formula, space group, system, theory, Seebeck coefficient at 600 K and an electron concentration of 10²⁰ cm⁻³ in the constant relaxation time approximation [μV/K], electron m*_cond at n = 10²⁰ cm⁻³ and 600 K [m_e], "complexity factor (n-type, 10²⁰ carriers/cm³, 600 K)", maximum n-type power factor at 600 K (τ = 10 fs) [μW/(cm K²)], doping-optimised n-type power factor along the most favourable axis at 600 K for a 10 fs scattering time [μW/(cm K²)], "thermoelectric power factor (PF) anisotropy ratio, best/worst axis, with electron doping optimized for the best axis (T = 600 K)"
strontium phosphide, I-42d, "temperature: 600, bands: hse06, doping: 20", "Boltzmann transport at a constant relaxation time (r²SCAN's bands fitted to HSE06's, with spin-orbit coupling)", -115, 0.81, 0.4, 4.8, 10.1, 5.3
chalcopyrite zinc silicon arsenide, -, "temperature: 600, bands: hse06, doping: 20", "Boltzmann transport at a constant relaxation time (r²SCAN's bands fitted to HSE06's, with spin-orbit coupling)", -202, 0.37, 4.8, 42.1, 43.0, 1.0
chalcopyrite CdSiAs2, I-42d, "temperature: 600, bands: hse06, doping: 20", "Boltzmann transport at a constant relaxation time (r²SCAN's bands fitted to HSE06's, with spin-orbit coupling)", -147, 0.34, 2.6, 49.7, 58.0, 1.2